DFT results

crystal; case; theory; remark; reaction energy relative to isolated adsorbed species, without coadsorbate interactions [eV]
the reaction N2H4* → NH2NH* + H* on Ru(0001) precovered with 2.5 acac per nm²; 1.59 nm² cell, acac: acetylacetonate; optB88-vdW//rev-vdW-DF2; not checked against measurements; 0.22
cyclo[CCH2CH(O)CHCHCH]_ads → cyclo[CCHCH(O)CHCHCH]_ads + H_ads at the molybdenum (110) surface; -; RPBE//rev-vdW-DF2; not checked against measurements; -0.27